rhombohedral RbICl6 in R-3m by AM05 -> hole eff. mass (directional harmonic avg.) 0.514 m_e
Ag2GaAlO4 in I-4 by HSE06 -> hole eff. mass (directional harmonic avg.) 2.397 m_e
orthorhombic Cs2Se3 in Cmc21 by PBEsol -> hole eff. mass (directional harmonic avg.) 1.573 m_e
In3GaSe2S2 in Pm by LDA -> hole eff. mass (directional harmonic avg.) 0.170 m_e
B5P2AsBiSb in P1 by rSCAN -> hole eff. mass (directional harmonic avg.) 0.325 m_e
orthorhombic InAlO3 in Cmc21 by r²SCAN+D3(BJ) -> hole eff. mass (directional harmonic avg.) 1.742 m_e, median energy of optical transitions 10.44 eV
orthorhombic ordered In0.5Al0.5P0.25Sb0.25As0.5 in Cmm2 by HSE12 -> hole eff. mass (directional harmonic avg.) 0.195 m_e, E_mix (ref. In2Al2PAs3 and In2Al2PSb3, both Cmm2) 19.39 meV per atom
monoclinic ordered Hf0.5Zr0.5SSe in C2/m by r²SCAN+D3(BJ) -> hole eff. mass (directional harmonic avg.) 0.687 m_e
rhombohedral zinc telluride in R-3m by rVV10 -> hole eff. mass (directional harmonic avg.) 0.387 m_e; vs observed: ZnTe (phase not stated): hole mass = 0.6 m_e (directional geometric average mass)
SbIn3S6 in P21/m by r2SCAN -> hole eff. mass (directional harmonic avg.) 2.787 m_e
tetragonal ordered BiSb2O4Br0.5Cl0.5 in I4/mmm by HSE06 -> hole eff. mass (directional harmonic avg.) 0.727 m_e
monoclinic ordered In0.25Al0.625Ga0.125Te0.375Se0.125S0.5 in Cm by r²SCAN+D3(BJ) -> hole eff. mass (directional harmonic avg.) 0.371 m_e, E_mix (ref. In2Al5GaTe4S4 and In2Al5GaSe4S4, both Cm) 4.744 meV per atom
trigonal MgCd2STe2 in P3m1 by LDA -> hole eff. mass (directional harmonic avg.) 0.218 m_e
monoclinic Cd3Mg3Se5Te in Cm by r2SCAN (remark: doubtful) -> hole eff. mass (directional harmonic avg.) 0.440 m_e
monoclinic ScSbSeTe2 in C2/m by r²SCAN+D3(BJ) -> hole eff. mass (directional harmonic avg.) 0.398 m_e
triclinic MgGa2S2Se2 in P1 by HSE06 -> hole eff. mass (directional harmonic avg.) 0.571 m_e
rhombohedral ScPO3 in R3m by PBEsol -> hole eff. mass (directional harmonic avg.) 8.684 m_e, G_VRH 25.40 GPa, E_VRH 69.80 GPa, elastic modulus C11 185.8 GPa, elastic modulus C12 123.0 GPa, elastic modulus C13 66.14 GPa
orthorhombic Sn2ZnO3 in Pmn21, nanosheet, 2 ML by r²SCAN+D3(BJ) -> hole eff. mass (directional harmonic avg.) 1.716 m_e
orthorhombic RaMg2S3 in Immm by HLE16 -> hole eff. mass (directional harmonic avg.) 0.681 m_e
tetragonal Na5PO4Te in P4/nmm by TASK (remark: doubtful) -> hole eff. mass (directional harmonic avg.) 2.079 m_e
monoclinic ordered Ga0.5Al0.5P0.25Sb0.25As0.5 in Pm by HSE06 (remark: doubtful) -> hole eff. mass (directional harmonic avg.) 0.329 m_e
monoclinic ordered WSTe0.25Se0.75 in Cm by rev-vdW-DF2 (remark: doubtful) -> hole eff. mass (directional harmonic avg.) 0.741 m_e
hexagonal molybdenum(IV) telluride in P-6m2, nanosheet, 4 ML by OFR2 (remark: doubtful) -> hole eff. mass (directional harmonic avg.) 2.671 m_e
monoclinic Zn2YIn3Ge2N8 in C2 by PBEsol -> hole eff. mass (directional harmonic avg.) 0.363 m_e, median energy of optical transitions 5.495 eV, E_mix (ref. ZnY2GeN4 and ZnIn2GeN4, both I-42m) -4.96 meV per atom
monoclinic BeCdHgTe3 in Cm by GLLB-SC -> hole eff. mass (directional harmonic avg.) 0.211 m_e
orthorhombic CaMnOS in Cmc21 by r²SCAN+rVV10 (remark: not the ground state) -> hole eff. mass (directional harmonic avg.) 1.393 m_e, maximum spin magnetic moment on a single atom 4.074 Bohr magnetons
BaRa3Te4 in Pm-3m by r2SCAN -> hole eff. mass (directional harmonic avg.) 0.438 m_e, G_VRH 16.59 GPa, E_VRH 41.81 GPa, E_mix (ref. RaTe and BaTe, both Fm-3m) 5.125 meV per atom, VRH Poisson's ratio 0.260, longitudinal acoustic velocity (polycrystalline average) 2.957 km s⁻¹
triclinic ScNaNbVO7 in P1 by PBEsol (remark: doubtful) -> hole eff. mass (directional harmonic avg.) 2.752 m_e
BaSr3S4 in P4/mmm by PBEsol -> hole eff. mass (directional harmonic avg.) 0.515 m_e, G_VRH 31.48 GPa, E_VRH 78.32 GPa, elastic modulus C11 90.36 GPa, elastic modulus C12 44.30 GPa
tetragonal TlHBr2 in I4/mcm by GLLB-SC -> hole eff. mass (directional harmonic avg.) 0.710 m_e
hexagonal PbBrI in P-62m by HSE06 -> hole eff. mass (directional harmonic avg.) 0.701 m_e
tetragonal LaCrCl2F4 in I4/mmm by HSE06 (remark: doubtful) -> hole eff. mass (directional harmonic avg.) 3.058 m_e